{"formula": "Fe2AgGa3", "sg": "P4/mmm", "xc": "HSE03", "remark": "doubtful: it relaxed to a cell whose proportions differ from the given one's by over 8%", "volume per atom [Å³ per atom]": 15.0}
{"formula": "Cs2KHTe2O8", "sg": "C2/m", "xc": "GGA-PBEsol", "volume per atom [Å³ per atom]": 19.9}